compound & system & method & remark & transition level above valence band of monoclinic HfO2 (0/-1) [eV] \\
\hline
V_O–Cl pair near the monoclinic HfO2(001)/amorphous SiO2 heterointerface & z = 0.7 Å into m-HfO2, with z = 0 at interface 1 & TASK & one site in one model; the same calculation in HSE06 missed its lab check & 5.15 \\